Computed values

formula; symmetry; functional; calculated E_g^dir (G0W0+SOC) [eV]; calculated ΔE_g (direct minus fundamental, SOC-corrected G0W0) [eV]
ordered Sb2Se1.5S1.5; P21/m; G0W0 from r2SCAN (with r2SCAN's spin-orbit coupling added); 1.66; 0.12
ordered InTe0.5Se0.5; Cm; G0W0 from r2SCAN (with r2SCAN's spin-orbit coupling added); 1.09; 0.00
ordered InSe0.5S0.5; P3m1; G0W0 from r2SCAN (with r2SCAN's spin-orbit coupling added); 2.20; 0.80
RbCaSb; P4/nmm; G0W0 from r2SCAN (with r2SCAN's spin-orbit coupling added); 2.70; 0.05
CsBi2VO6; Cc; G0W0 from r2SCAN (with r2SCAN's spin-orbit coupling added); 4.57; 0.09
BiAlO4; I41md; G0W0 from r2SCAN (with r2SCAN's spin-orbit coupling added); 1.73; 0.00
KSbTeSe; P21/m; G0W0 from r2SCAN (with r2SCAN's spin-orbit coupling added); 0.59; 0.01
BNH3F3; R3m; G0W0 from r2SCAN; 12.57; 0.00
Cs2PtAs2; Cmcm; G0W0 from r2SCAN (with r2SCAN's spin-orbit coupling added); 1.69; 0.13
SiTeSe; C2/m; G0W0 from r2SCAN (with r2SCAN's spin-orbit coupling added); 2.35; 0.23
S6O18; R-3; G0W0 from r2SCAN; 9.74; 0.04
ScAl2N3; Cmc21; G0W0 from r2SCAN; 4.85; 0.00